{"formula": "HCOO(ad) on a Rh(111) slab preloaded with 1.3 acac ligands per nm²", "case": "1.57 nm² cell, acac: acetylacetonate", "xc": "optB88-vdW//rev-vdW-DF2", "remark": "the same calculation in rev-vdW-DF2 missed its lab check on clean surfaces", "formation energy taking H2O(g), CH4(g) and H2(g) as reference states [eV]": 0.83}
{"formula": "CoSi2", "sg": "Fm-3m, no. 225", "case": "randomly placed Cu atoms on Co sites, defect-to-lattice-site ratio 12.1:100, corresponding to 36% of the cobalt positions", "xc": "DFT (PBEsol)", "minimum interatomic distance r_min for Cu-Cu pairs [Å]": 3.77, "shortest Cu–Co distance [Å]": 3.75, "shortest Cu–Si distance [Å]": 2.32, "minimum interatomic distance r_min for Co-Co pairs [Å]": 3.77, "shortest Co–Si distance [Å]": 2.24, "minimum interatomic distance r_min for Si-Si pairs [Å]": 2.56}
{"formula": "aqueous-phase scission of the tin–oxygen bond in Sn(OH)F2-OSn(OH)3 (a molecular model for SnO2) by HCl", "case": "via initial addition of the incoming ligand to the metal, 1 M etchant as a preformed complex, 3 added explicit waters", "xc": "ωB97M-V/C-PCM//B3LYP-D4", "remark": "this method missed its lab check; the change with temperature is unreliable; the metal has fewer neighbors than in many solids, so may react far more easily than its film; the metal may hold too few waters; ωB97M-V's barriers on metals are below measured ones; forms with a further bridge, which can be much lower, were left out", "log10 of the pseudo-first-order Eyring rate constant per bond in s⁻¹ at 80 °C and 1 mol/L preassociated etchant": 3.5}
{"formula": "c-Si", "case": "zinc-carbon pair (Zn_Si–C_Si), lowest-energy configuration for each charge state", "xc": "DFT (r2SCAN)", "minimum principal component of the elastic dipole tensor, charge state -1, Fermi level at the valence band maximum (positive for expansion) [eV]": -19.2, "intermediate principal value of the elastic dipole tensor (positive = expansive) for charge state -1, Fermi level at the VBM [eV]": -12.4, "highest principal component of the elastic dipole tensor, P_max (charge state -1, Fermi level at the valence band maximum, positive for expansion of the host) [eV]": -9.3}